Cd3S2Se in R3, antimony-on-selenium substitution (site 2 of 2), 1 in 4; DFT (PBEsol) (remark: doubtful: the moment doesn't fit the electron count, so bands are partly filled on this k-mesh); net spin magnetization integrated over the cell 0.750 μB; largest single-site spin moment (m_max) 0.164 μB
Ga4NP2As in Pmm2, Si substituting for As, 1 in 4; WC (remark: doubtful); net spin magnetization integrated over the cell 0.001 μB; largest single-site spin moment (m_max) 0.000 μB